Computed values

Calculations on cubic Ga3BP4 (space group P-43m) with DFT (PBEsol) yield a calculated Vickers hardness (empirical relation) of 9.779 GPa, a speed of sound (longitudinal, polycrystalline) of 6.780 km s⁻¹, an aggregate shear-wave velocity VS of 4.004 km s⁻¹ and a Debye temperature derived from elastic moduli of 507.1 K.
Calculations on Al6P5N (space group P31m) with DFT (PBEsol) yield a calculated Vickers hardness (empirical relation) of 7.449 GPa, a speed of sound (longitudinal, polycrystalline) of 8.108 km s⁻¹, an aggregate shear-wave velocity VS of 4.442 km s⁻¹ and a Debye temperature derived from elastic moduli of 559.5 K.